First-principles data

According to DD-RSH-CAM, interstitial N in monoclinic HfO2 [P21/c] (remark: a lower state may be missing; a charge may not be stable; this method missed its lab check) has a transition level above valence band (+1/0) of 3.18 eV, a transition level below conduction band (+1/0) of 3.61 eV, a transition level above valence band (0/-1) of 3.37 eV and a transition level below conduction band (0/-1) of 3.41 eV.
At the r2SCAN meta-GGA level, interstitial Si in 4H-SiC [P63mc] (net spin 1 μB at charge +1 and 0 μB at charge 0) (remark: a lower state was found; one charge is never the lowest (negative U); this method missed its lab check) shows a transition level above valence band (+1/0) of 1.46 eV and a transition level below conduction band (+1/0) of 1.15 eV.